Simulation summary

Compound & Symmetry & Case & Functional & Remark & Result \\
\hline
rhombohedral In$_{2}$AlGaO$_{6}$ & R3, No. 146 & -2% (0001) biaxial strain & PET-MAD-S 1.6 (machine-learned potential) & - & energy relative to the unstrained cell 12.52 meV/atom; mean in-plane stress, positive in tension -9.706 GPa \\
α-quartz SiO$_{2}$ & P3$_{1}$21, No. 152 & +1.2% (0001) biaxial strain & PW91 & - & energy relative to the unstrained cell 0.939 meV/atom; mean in-plane stress, positive in tension 0.901 GPa \\
cubic MnTe & Fm$\bar{3}$m, No. 225 & +1% (111) biaxial strain & r2SCAN meta-GGA & not the ground state; doubtful: it includes the strain energy of another functional's geometry & energy relative to the unstrained cell -11.70 meV/atom \\
monoclinic SiSn & C2/c, No. 15 & +0.5% (001) biaxial strain & DFT (PBE) & - & energy relative to the unstrained cell 0.416 meV/atom; mean in-plane stress, positive in tension 0.484 GPa \\
tetragonal LiNaO & P4/nmm, No. 129 & -1.6% (001) biaxial strain & DFT (PBEsol) & - & energy relative to the unstrained cell 2.362 meV/atom; mean in-plane stress, positive in tension -2.011 GPa \\
CdHg5Te6 & C2 & +3% biaxial strain in the (001) plane, other dimensions held & DFT-LDA & - & energy relative to the unstrained cell 13.66 meV/atom; mean in-plane stress, positive in tension 2.347 GPa \\
Ge9Si & R3m & +3% biaxial strain in the (10-10) plane, other dimensions held & Tersoff (force field) & - & energy relative to the unstrained cell 22.97 meV/atom; mean in-plane stress, positive in tension 5.132 GPa \\
NbVO5 & Cm & -2.4% biaxial strain in the (001) plane & DFT (PBEsol) & - & energy relative to the unstrained cell 15.94 meV/atom; mean in-plane stress, positive in tension -7.745 GPa \\
wurtzite AlN & P63mc & +1.2% biaxial strain in the (0001) plane & r2SCAN meta-GGA & - & energy relative to the unstrained cell 4.443 meV/atom; mean in-plane stress, positive in tension 5.586 GPa \\
tetragonal rutile SnO$_{2}$ & - & +3% (001) biaxial strain & rigid-ion Morse (force field) & - & energy relative to the unstrained cell 25.72 meV/atom; mean in-plane stress, positive in tension 10.94 GPa \\
monoclinic SnCSi$_{2}$O$_{8}$ & C2, No. 5 & (001) in-plane biaxial strain of -2.25%, no out-of-plane cell relaxation & DFT (PBE) & - & energy relative to the unstrained cell 3.964 meV/atom; mean in-plane stress, positive in tension -1.814 GPa \\
Sn3GeSi2N8 & Pm & -0.75% biaxial strain in the (100) plane & r2SCAN meta-GGA & - & energy relative to the unstrained cell 1.441 meV/atom; mean in-plane stress, positive in tension -2.134 GPa \\
tetragonal Hf$_{4}$CP$_{4}$ & I4/mmm, No. 139 & -1.2% (001) biaxial strain & DFT (PBE) & - & energy relative to the unstrained cell 3.827 meV/atom; mean in-plane stress, positive in tension -2.147 GPa \\
tetragonal NaBiS$_{2}$ & I4$_{1}$/amd, No. 141 & +3% (001) biaxial strain & PET-OMat-S (machine-learned potential) & - & energy relative to the unstrained cell 17.03 meV/atom; mean in-plane stress, positive in tension 3.497 GPa \\
orthorhombic Ga$_{3}$AlN$_{2}$P$_{2}$ & Cmm2, No. 35 & (001) in-plane biaxial strain of +3.6%, no out-of-plane cell relaxation & DFT (PBEsol) & - & energy relative to the unstrained cell 30.70 meV/atom; mean in-plane stress, positive in tension 8.407 GPa \\
tetragonal HfSnSi$_{2}$O$_{8}$ & I$\bar{4}$m2, No. 119 & +1% (110) biaxial strain & DFT (PBE) & - & energy relative to the unstrained cell 2.012 meV/atom; mean in-plane stress, positive in tension 3.003 GPa \\